Computed values

GGA-PBEsol gives IrAlCu2Ni2Mo2 in Pmmm ((2,2) superlattice) a mean nearest-neighbour (NN) distance of iridium for a coordination number of 12 of 2.621 Å.